Crystal  System  Functional  Lattice constant a [Å]  Lattice constant b [Å]  Height between the outermost atoms [Å]
Bi2Sb2S3Te3  sheet  PBE  4.165  7.253  7.413